With HSE06 on r²SCAN geometries, we obtain for an H atom (neighbours Ga at 1.66 Å (which has 4 O), Ga at 2.07 Å (5 O); nearest O at 2.46 and 2.68 Å) at an O vacancy holding two H (charge 0; as two H on metals; the missing O was bonded to 3 Ga; nearest metals Ga at 2.0 Å, Ga at 2.1 Å, Ga at 2.5 Å, Ga at 3.4 Å and In at 3.5 Å) in In-Ga-O in the amorphous phase (In:Ga at. ratio 1:5) (remark: such values missed their lab check, which had only other elements; a learned potential made the glass) a ²H QCC (C_Q) of 0.050 MHz and an electric field gradient asymmetry parameter of 0.50.